We ran binary-encounter-Bethe (BEB) theory on Hartree-Fock orbitals with an ωB97M-V threshold on gaseous SnF4(OH2) (name: aquatetrafluorotin) (remark: not checked against measurements; its ionization threshold is unsure) and found that its Maxwell-averaged electron ionisation rate coefficient ⟨σv⟩ at T_e = 2 eV is 1.3e-17 m³/s, its Maxwell-averaged electron ionisation rate coefficient ⟨σv⟩ at T_e = 3 eV is 2.6e-16 m³/s, its Maxwell-averaged electron ionisation rate coefficient ⟨σv⟩ at T_e = 5 eV is 3.5e-15 m³/s and its Maxwell-averaged electron ionisation rate coefficient ⟨σv⟩ at T_e = 10 eV is 3.2e-14 m³/s.

When gaseous Co(NH2) (name: amidocobalt) is calculated with binary-encounter-Bethe (BEB) theory on Hartree-Fock orbitals with an ωB97M-V threshold (remark: not checked against measurements; Hartree-Fock's electronic state may differ from DFT's; spin-contaminated), the Maxwell-averaged electron ionisation rate coefficient ⟨σv⟩ at T_e = 2 eV is 6e-16 m³/s, the Maxwell-averaged electron ionisation rate coefficient ⟨σv⟩ at T_e = 3 eV is 3.1e-15 m³/s, the Maxwell-averaged electron ionisation rate coefficient ⟨σv⟩ at T_e = 5 eV is 1.3e-14 m³/s and the Maxwell-averaged electron ionisation rate coefficient ⟨σv⟩ at T_e = 10 eV is 5.2e-14 m³/s.

When gaseous BH(NMe2) (name: (dimethylamido)hydridoboron) is calculated with binary-encounter-Bethe (BEB) theory on Hartree-Fock orbitals with an ωB97M-V threshold (remark: not checked against measurements), the Maxwell-averaged electron ionisation rate coefficient ⟨σv⟩ at T_e = 2 eV is 4.9e-16 m³/s, the Maxwell-averaged electron ionisation rate coefficient ⟨σv⟩ at T_e = 3 eV is 2.8e-15 m³/s, the Maxwell-averaged electron ionisation rate coefficient ⟨σv⟩ at T_e = 5 eV is 1.5e-14 m³/s and the Maxwell-averaged electron ionisation rate coefficient ⟨σv⟩ at T_e = 10 eV is 7e-14 m³/s.

We ran binary-encounter-Bethe (BEB) theory on Hartree-Fock orbitals with an ωB97M-V threshold on gaseous ZnMePh (name: methyl(phenyl)zinc) (remark: not checked against measurements) and found that its Maxwell-averaged electron ionisation rate coefficient ⟨σv⟩ at T_e = 2 eV is 7.1e-16 m³/s, its Maxwell-averaged electron ionisation rate coefficient ⟨σv⟩ at T_e = 3 eV is 4.9e-15 m³/s, its Maxwell-averaged electron ionisation rate coefficient ⟨σv⟩ at T_e = 5 eV is 2.8e-14 m³/s and its Maxwell-averaged electron ionisation rate coefficient ⟨σv⟩ at T_e = 10 eV is 1.3e-13 m³/s.